First-principles data

According to one-shot HSE06 on r2SCAN+rVV10 orbitals and geometries, a substrate-free Hf0.5Zr0.5O2 film 5 cation layers thick, cut parallel to the (001) plane of the antipolar Pbca crystal (10.0 x 5.2 x 5.1 Å reference cell for hkl, interleaved Hf and Zr planes, uncovered surfaces) (remark: this method missed its lab check; the k-mesh can miss a band edge) has an E_vac − E_VBM(bulk) averaged over both surfaces of 8.11 eV.
According to one-shot HSE06 on r2SCAN+rVV10 orbitals and geometries, a free-standing ZrO2 slab (parent phase: tetragonal P42/nmc, orientation: (112), cation layers: 8) (reference cell for hkl: 3.6 × 3.6 × 5.2 Å, adsorbate loading per face: 4 H2O per 37 Å²) (remark: this method missed its lab check; it may have no barrier to the lower form; sensitive to the arrangement of H; only metastable; the k-mesh can miss a band edge) has an E_vac − E_VBM(bulk) averaged over both surfaces of 7.08 eV.
At the one-shot HSE06 on r2SCAN+rVV10 orbitals and geometries level, a nonpolar o-phase (Pbcn) HfO2 (100) film with 6 layers of metal ions and vacuum on both sides (indexed with a = 4.9 Å, b = 5.7 Å, c = 5.2 Å, slab cell relaxed in plane, per-area values normalized to the as-cut area, no adsorbates) (remark: not checked against measurements; the k-mesh can miss a band edge) shows an average ionization potential of the two surfaces of 8.62 eV, a mean electron affinity of the two faces of 2.74 eV and a theoretical band gap (counting any surface states) of 5.88 eV.
According to one-shot HSE06 on r2SCAN+rVV10 orbitals and geometries, the 4-cation-layer unsupported (101) slab of anatase TiO2 (space group I41/amd) (2×1 slab model with a 39 Å² cross section, 1 H2O added to each of its two faces) (remark: this method missed its lab check; sensitive to the arrangement of H; the k-mesh can miss a band edge) has an E_vac − E_VBM(bulk) averaged over both surfaces of 7.89 eV.